Simulation summary

Ge$_{3}$S$_{3}$Se$_{2}$Te (space group P3m1), on the lattice of Hf3S3Se2Te by HSEsol+SOC -> calculated band gap 0.00 eV
BiNbO$_{4}$ (bismuth niobate) (space group C2/c) by DFT (PBEsol) -> static relative permittivity 50.8; vs measured: BiNbO4 (phase not stated): static permittivity = 41.5 (ceramic, at 4.8 GHz)
ordered Cd$_{0.2}$Zn$_{0.8}$Te (space group R3m) by r2SCAN meta-GGA -> electron effective mass 0.11 m0
ZrSnSe$_{2}$Te$_{2}$ (space group P3m1) by rVV10 -> B$_{0}$ 31 GPa